We ran optB88-vdW on Mo2SeTe7W2 (space group #6) (biaxial ε_∥ = +2%, (001) plane) and found that its density of states within about 0.4 eV of the Fermi energy is 0.364 states/eV per atom.
When Ba3SrSi8 (space group Cmmm) (-0.8% biaxial strain in the (001) plane) is calculated with GGA-PBE, the density of states within about 0.4 eV of the Fermi energy is 0.490 states/eV per atom.
When Co2Ni2Si5Ti3 (space group #25) is calculated with AM05, the density of states within about 0.4 eV of the Fermi energy is 0.400 states/eV per atom.
We ran GGA-PBE on HfN6W5 (space group #12) and found that its density of states within about 0.4 eV of the Fermi energy is 0.422 states/eV per atom.
We ran GGA-PBE on AlMo2N6W3 (space group #8) ([001]–[010] shear strain: +2.25%) and found that its density of states within about 0.4 eV of the Fermi energy is 0.324 states/eV per atom, its energy relative to the unstrained structure is 3.388 meV per atom and its shear stress is 4.803 GPa.
When BiNbTe4 (space group #11) (pressure: 3 GPa) is calculated with revTPSS, the density of states within about 0.4 eV of the Fermi energy is 0.590 states/eV per atom.
We ran GGA-PBE on Fe5B2Ge (space group I4/mcm) (on the lattice of Fe5B2Si) and found that its density of states within about 0.4 eV of the Fermi energy is 0.870 states/eV per atom, its spin polarisation in the vicinity of the Fermi level is -40.23 % and its maximum site-projected spin moment is 2.108 μB.
When MoReS2Se2 (space group #6) is calculated with PBE+D3(BJ), the density of states within about 0.4 eV of the Fermi energy is 0.186 states/eV per atom.